Calculations on Ta₃TiC₂As₂ in P3m1 with r2SCAN yield a bulk elastic modulus of 219 GPa. With r2SCAN, we obtain for the yttrium palladium boride YPdB₄ in I4/mmm a bulk elastic modulus of 191 GPa. With r2SCAN, we obtain for the magnesium rhodium phosphide Mg₂Rh₃P in R3̄m a bulk elastic modulus of 164 GPa. With r2SCAN, we obtain for Ba2Pd6SnSb in C2/m a bulk elastic modulus of 68 GPa. Calculations on the tantalum telluride Ta₂Te₃ in C2/m with r2SCAN+rVV10 yield a bulk elastic modulus of 43 GPa. With r2SCAN, we obtain for the strontium silver manganese sulfide SrAg₂MnS₄ in I4̄2m a bulk elastic modulus of 49 GPa. Calculations on alpha-IrV with r2SCAN yield a bulk elastic modulus of 280 GPa. With r2SCAN, we obtain for ScPt7P2 in I4/mmm a bulk elastic modulus of 221 GPa. With r2SCAN, we obtain for LaRhPdAl2 in P4/nmm a bulk elastic modulus of 111 GPa. With r2SCAN, we obtain for the Sc-Co-In compound ScCoIn in Pnma a bulk elastic modulus of 88 GPa. With r2SCAN+rVV10, we obtain for the rubidium cadmium gold sulfide RbCdAuS₂ in Pcca a bulk elastic modulus of 25 GPa. Calculations on the scandium titanium nitride ScTi₄N₆ in Cmcm with r2SCAN yield a bulk elastic modulus of 245 GPa. With r2SCAN, we obtain for DyPdAl in Pnma a bulk elastic modulus of 105 GPa. Calculations on Rh₂TbB₂C in I4/mmm with r2SCAN yield a bulk elastic modulus of 215 GPa. With r2SCAN, we obtain for the Y-Ni-Zn-Ga compound YNiZnGa₂ in I4̄m2 a bulk elastic modulus of 103 GPa. With r2SCAN, we obtain for the V-W-Cr compound V₅W₂Cr₂ in P1̄ a bulk elastic modulus of 170 GPa. With r2SCAN, we obtain for the Sc-Zr-Zn compound ScZr₄Zn in P4/mmm a bulk elastic modulus of 86 GPa. Calculations on the Ti-Pt-Zn compound TiPt₂Zn in Pmmn with r2SCAN yield a bulk elastic modulus of 209 GPa. Calculations on NdZn2 in Imma with r2SCAN yield a bulk elastic modulus of 58 GPa. Calculations on the Cs-Au-Sn compound Cs₄Au₇Sn₂ in R3̄m with r2SCAN yield a bulk elastic modulus of 39 GPa. Calculations on the cobalt iron titanium sulfide CoFeTi₄S₈ in P1̄ with r2SCAN yield a bulk elastic modulus of 75 GPa. With r2SCAN, we obtain for the La-Cu-Ga compound LaCuGa in C2/m a bulk elastic modulus of 59 GPa. Calculations on the Ti-Ta-Nb compound TiTa₅Nb₄ in C2/m with r2SCAN yield a bulk elastic modulus of 182 GPa. With r2SCAN, we obtain for the Ce-Au-Al compound CeAuAl in Pnma a bulk elastic modulus of 76 GPa.